Computed values

With DFT-r2SCAN, we obtain for Sc6NiP2 [P-62m] a rigidity modulus of 54.9 GPa, a modulus of elasticity of 137 GPa, a Poisson's ratio σ of 0.25, a calculated density of 3.82 g/cm3, a bulk modulus of 91.6 GPa and an elastic anisotropy (universal index) of 0.21.

With r2SCAN+rVV10, we obtain for Ta2NbSe2S4 [No. 8] a rigidity modulus of 29.3 GPa, a modulus of elasticity of 73.2 GPa, a Poisson's ratio σ of 0.25, a calculated density of 6.61 g/cm3, a bulk modulus of 36.1 GPa and an elastic anisotropy (universal index) of 6.1.